| compound | space group | method | computed band gap Eg [eV] |
|---|---|---|---|
| CsMgSb | P4/nmm | HSE | 1.34 |
| Y₂C₂Te | #62 | r²SCAN+rVV10 | 0.00 |
| AlTiAsO₆ | #150 | HSE | 4.05 |
| La₂MgTiO₆ | #14 | DD-r²SCANH with spin-orbit coupling | 5.60 |